- cubic Mo (Im-3m), chlorine atoms randomly occupying molybdenum lattice sites, 3.0 defects per 100 lattice sites: GGA-PBEsol root mean square deviation (RMSD) of atomic positions from the lattice sites 0.08 Å, peak principal strain w.r.t. the perfect crystal of equal volume, any cell, error up to 2 percentage points 0.1 %